cubic Laves phase Co2Zr ((001) in-plane biaxial strain of +1.5%, no out-of-plane cell relaxation) was studied in EAM (force field), where its E_strained − E_unstrained equals 6.653 meV/atom and its average in-plane stress (tensile positive) equals 4.934 GPa.

Within r2SCAN, GaCo2Fe in Fm-3m is found to have a net magnetization of 1.29 Bohr magnetons per atom. When GaCo2Fe (Fm-3m) is measured, the saturation moment per atom is 1.3 μB (low temperature compared to Tc, SQUID magnetometry).

Within MS-PBEl, NbPt3 in Pmmn is found to have a density of states N(E) averaged over approximately EF ± 0.2 eV of 0.606 states/eV per atom.

CsSnBiBr6 in P-31m was studied in r2SCAN, where its energy relative to the ordered P312 structure equals 62.01 meV/atom.